With DFT-r2SCAN, we obtain for neptunium-237 Mössbauer spectra of CaNpO8Se2 (P-1) an isomer shift against NpAl2 (Np) of -49 mm/s.